When TiPt3Ag2 intermetallic (P2/m) is calculated with rVV10, the theoretical energy gap is 0.00 eV.

We ran HSE06+D3(BJ) on a Br_Te center (site 4 of 6) in Sc2BiSbTe6 (P1) (1 of 18 replaced) and found that its theoretical widest gap in the density of states around EF is 1.062 eV and its theoretical HOMO-LUMO energy gap ΔEHL is 0.000 eV.

When a Pb_In center in radium indium phosphide RaIn2P2 (P63/mmc) (1 of 12 replaced) is calculated with CAM-B3LYP (remark: doubtful), the M_tot per cell is 0.500 μ_B and the maximum local spin moment is 0.108 μ_B.

We ran r2SCAN meta-GGA on the (11-20) surface of Ga3AlPAs3 (P3m1) (7.9 Å film) and found that its surface energy is 0.68 J/m2.